Computed values

| compound | symmetry | system | functional | intragranular κ_lat along the a axis (grain size 100 nm) [W/m·K] | intragranular κ_lat along the b axis (grain size 100 nm) [W/m·K] | lattice thermal conductivity along the c axis within a single 100 nm grain [W/m·K] |
|---|---|---|---|---|---|---|
| tetragonal MnBa2O4 | I4/mmm, no. 139 | at a temperature of 600 K | r2SCAN+U | 3.2 | 3.2 | 1.2 |
| orthorhombic magnesium indium oxide (MgIn2O4) | Imma, no. 74 | at a temperature of 600 K | r2SCAN meta-GGA | 5.1 | 5.5 | 4.4 |
| Zn2GaTaN4 | Pmn21 | at 300 K | r2SCAN meta-GGA | 14 | 12 | 16 |
| orthorhombic calcium selenate (CaSeO4) | Cmce, no. 64 | at a temperature of 300 K | r2SCAN meta-GGA | 3.3 | 2.3 | 3.4 |
| monoclinic InBiS | C2/m, no. 12 | at a temperature of 600 K | r2SCAN+rVV10 | 0.44 | 2.2 | 0.68 |
| tetragonal Bi2SmO4Cl | P4/mmm, no. 123 | at a temperature of 300 K | r2SCAN meta-GGA | 6.7 | 6.7 | 0.88 |
| monoclinic Ga2CuCaBa2F14 | C2/c, no. 15 | at a temperature of 300 K | r2SCAN meta-GGA | 0.94 | 1.3 | 1.1 |
| orthorhombic NbRhSr4O8 | Cmmm, no. 65 | at a temperature of 300 K | r2SCAN meta-GGA | 3.0 | 2.2 | 2.9 |